PtNi4Cu4 (I4/mmm)
functional: DFT (r2SCAN)
remark: doubtful: a missing or small moment may come from starting with too little spin, or none
formation energy: 0.01 eV atom⁻¹

NTiZr₂ (112̄0) surface (P6₃/mmc), 4.8 Å film
functional: DFT-LDA
remark: doubtful: it includes the strain energy of another functional's geometry
specific surface energy: 2.15 J/m²

MoS₃SeW (C2/m), isolated sheet, 1 layer
functional: r2SCAN+D3(BJ)
computed energy gap: 1.75 eV

CoNi₂Pt₂ (R3m), neutral vacancy on the Co sublattice, 35-atom cell
functional: DFT (PBEsol)
DOS within ~0.4 eV of E_F: 1.320 states/eV per atom
spin polarization ratio near the Fermi energy: -51.93 %
total spin moment per cell: 23.71 Bohr magnetons
largest local spin magnetic moment μ_spin: 1.905 Bohr magnetons

SrBe2N2 (I4/mcm), (101) surface, 8.9 Å film
functional: DFT (r2SCAN)
conduction band minimum below the vacuum level: 1.74 eV

Al₈As₄P₃Sb (Pm), neutral vacancy on the As sublattice (site 3 of 4), 64-atom cell
functional: hybrid DFT (HSE06)
mean radial shift ⟨Δr⟩ of the defect's first neighbours (negative if inward): -0.277 angstrom
largest displacement of a host atom: 0.401 angstrom

Hf₃N₄Ti (P4/mmm)
functional: SG4
DOS within ~0.4 eV of E_F: 0.360 states/eV per atom

CsF₆LiZr (P312)
functional: DFT (PBEsol)
elastic Debye temperature θ_D: 215.3 K

NbW4CN4 (P3m1), P substituting for N (site 3 of 4), 8.33% P
functional: DFT (r2SCAN)
lattice parameter along the a axis: 2.926 angstrom
lattice parameter c: 14.47 angstrom
mean distance between the dopant and its 6 nearest neighbours: 2.376 angstrom
atomic volume change ΔΩ/Ω_0: 3.277 %

Ni₂S₂SeSn (C2/m)
functional: SevenNet-l3i5 (machine-learned potential)
formation energy: -0.35 eV atom⁻¹

V7Ir (Im-3m)
functional: DFT (r2SCAN)
lattice parameter along the a axis: 5.958 angstrom
ρ: 8.618 g/cc
average nearest-neighbor distance ⟨d_NN⟩: 2.580 angstrom
mean nearest-neighbour (NN) distance of iridium for a coordination number of 8: 2.580 angstrom

beta-AgGaO₂, Se incorporated on the O sublattice (3-fold site), 1 in 16
functional: DFT (PBEsol)
computed energy of the lowest unoccupied state relative to the highest occupied state: 0.000 eV

BiHfZr (I4mm)
functional: optB86b-vdW
DOS within ~0.2 eV of E_F: 0.910 states/eV per atom
mean magnitude of the group velocity on the Fermi surface: 2.889 10⁵ m/s

Mo₂ReTe₈V (Imm2)
functional: rev-vdW-DF2
volume: 25.1 Å^3/atom

Mg3PtAu2 (P4/mmm), (110) surface, 11.2 Å film
functional: hybrid DFT (HSE06)
computed energy gap: 0.00 eV

CaY2Ru, (110) film, about 10 Å thick (on the ordered crystal's own axes), with Sr for the outermost Ca
functional: DFT (PBEsol)
DOS within ~0.2 eV of E_F: 1.000 states/eV per atom